We ran PBE on Li2CaSi (Fm-3m) and found that its V/N is 17.8 Å³/atom.